| Compound | Symmetry | Method | K0 [GPa] |
|---|---|---|---|
| CaAl3 | Pm-3m | r2SCAN | 61 |
| Pd4Sn | R-3m | r2SCAN | 170 |